LiSc₂Cr₃O₆(CO₃)₂ (R3̄) | r²SCAN (remark: the magnetic order is undecided) | largest atomic magnetic moment: 2.34 μ_B | magnetisation μ_0M: 0.17 T | energy advantage of parallel spin alignment over the best alternative arrangement: -93.2 meV per magnetic atom
SrV₃NSe₄ (P2/m) | HSE06 (remark: the magnetic order is undecided) | largest atomic magnetic moment: 1.87 μ_B | magnetisation μ_0M: 0.12 T
La₃TiO₆ (P1) | r²SCAN+U | largest atomic magnetic moment: 0.65 μ_B | magnetisation μ_0M: 0.00 T | energy advantage of parallel spin alignment over the best alternative arrangement: -5 meV per magnetic atom
K₂CrMnH₇ (Pca2₁) | r²SCAN | largest atomic magnetic moment: 3.32 μ_B | magnetisation μ_0M: 0.00 T | energy advantage of parallel spin alignment over the best alternative arrangement: -105 meV per magnetic atom
Fe₂RuO₅ (P3̄c1) | r²SCAN+U | largest atomic magnetic moment: 3.91 μ_B | magnetisation μ_0M: 0.00 T | magnitude of the spin polarization at the Fermi level: 0.00 %
Zr6MnRu3Zn2O2 (R-3m) | r²SCAN | largest atomic magnetic moment: 3.42 μ_B | magnetisation μ_0M: 0.00 T | magnitude of the spin polarization at the Fermi level: 0.00 % | energy advantage of parallel spin alignment over the best alternative arrangement: -37 meV per magnetic atom
TaVSbTe₆ (C2/c) | r²SCAN+rVV10 | largest atomic magnetic moment: 2.39 μ_B | magnetisation μ_0M: 0.00 T | magnitude of the spin polarization at the Fermi level: 0.00 % | energy advantage of parallel spin alignment over the best alternative arrangement: -8 meV per magnetic atom
Cu₁₅Fe₃Sc₁₆Ti₂O₃₇N₂ (P6̄2m) | r²SCAN+U (remark: the magnetic order is undecided) | largest atomic magnetic moment: 3.64 μ_B | magnetisation μ_0M: 0.06 T | energy advantage of parallel spin alignment over the best alternative arrangement: -493 meV per magnetic atom